DFT results

Within r2SCAN, Sr2Rh4GaSb3 (P-4m2, no. 115) is found to have a nearest-neighbour bond length d(Rh–Ga) of 2.59 angstrom, a nearest-neighbour bond length d(Rh–Sb) of 2.59 angstrom and a nearest-neighbour bond length d(Sr–Rh) of 3.40 angstrom.